Calculated properties

a-InGaZnO (In:Ga:Zn = 10:1:1), O atom (bonded to 3 In and 1 Zn; to 4 In without the defect; 2.90 Å from the defect) at an O vacancy holding one H (charge -1; as H on metal; the missing O was bonded to 4 In; nearest metals In at 2.0 Å, In at 2.4 Å, Zn at 2.6 Å, In at 2.8 Å and In at 2.8 Å) / HSE06 on r2SCAN geometries (remark: such values missed their lab check; a learned potential made the glass; it may ionize in a larger cell; metals trap two of the electrons, and in HSE06 such forms are almost never as stable as charge +1; includes a lasting rearrangement of the glass) / ¹⁷O quadrupolar coupling constant C_Q: 2.84 MHz
gas-phase reaction Ag(iPr-amd) + H2O → Ag(OH) + HiPr-amd, iPr-amd: N,N'-diisopropylacetamidinato / transition-state theory on CCSD(T)//PBE0-D3(BJ) (remark: not checked against measurements; the saddle lies below the separated products; the reactants first form a complex; the barrier from the reactants' complex may be much higher) / log10(k_obs/s⁻¹) under pseudo-first-order conditions, 100 Pa co-reactant, 200 °C: 1.0 / log10(k_obs/s⁻¹) under pseudo-first-order conditions, 100 Pa co-reactant, 300 °C: 2.3
a-InGaZnO (In:Ga:Zn = 3:2:1), In atom (bonded to 5 O; to 6 O without the defect; 3.89 Å from the defect) at an O vacancy (charge 0; the missing O was bonded to 1 In, 1 Ga and 1 Zn; nearest metals Zn at 1.6 Å, Ga at 1.6 Å, In at 2.2 Å, Ga at 3.2 Å and Ga at 3.7 Å) / DFT-r2SCAN (remark: not checked against measurements; a learned potential made the glass; with the core hole its sign may differ) / ΔE_B(In 1s, initial state) with respect to the pristine-film In average: 0.12 eV / initial-state indium 1s core-electron binding energy minus that of the same atom without the defect: 0.09 eV
OsO4 + BCl3 → OsO3(BCl2O)Cl (addition, gas phase) / PW6B95-D3(BJ)//ωB97X-D3(BJ) (remark: not checked against measurements; DFT didn't confirm the whole path) / relative enthalpy ΔH of the singlet TS in step 1 of 2 at 298 K (separated reactants as zero): 27.0 kJ mol⁻¹
low quartz (SiO2), Ga_{Si}-Zr_{Si} pair, net magnetization 2 μB (q = +1), 1 μB (q = 0), metastable geometry for q = 0 / HISS (remark: it has rearranged away from the named sites; the same atoms are lower as another defect; from an extrapolated curve; such values missed their lab check) / reorganisation energy λ for q = +1, starting at the q = 0 equilibrium geometry: 3.02 eV
amorphous InGaO_x (In/Ga = 1/1), O atom (bonded to 1 In and 2 Ga; 3.63 Å from the defect) at an O vacancy (charge 0; the missing O was bonded to 1 In and 2 Ga; nearest metals Ga at 1.4 Å, In at 1.9 Å, Ga at 2.2 Å, In at 3.6 Å and Ga at 3.7 Å) / HSE06 on r2SCAN geometries (remark: such values missed their lab check; a learned potential made the glass) / ¹⁷O quadrupolar coupling constant C_Q: 4.68 MHz
clean (-111)-oriented monoclinic HfO2 surface, surface Hf atom (bonded to 6 O, and to C of the adsorbate; 0.8 Å below the adsorbate-free surface's top heavy atom) beside intact adsorbed AlMe3, adsorbate coverage of 0.76 per nm² / PBEsol ΔSCF on r2SCAN+rVV10 geometries (remark: its lab check passed, but had no case like this; less sure for a transition metal in a compound) / Hf 4f7/2 CLS relative to the substrate component: 0.01 eV
a bilayer of GaSe-type Ga2SSe (Se-Ga-Ga-S from the bottom) on GaSe midway between AbbA BccB and AbbA CaaC stacking, sites lettered from the bottom, anions in capitals, strained to a common lattice / optB86b-vdW (remark: not checked against measurements; sensitive to the choice of valence shells) / energy referenced to the AbbA BccB configuration: 13.60 meV per unit cell / interlayer gap Δz between the interfacial atomic planes: 3.340 Å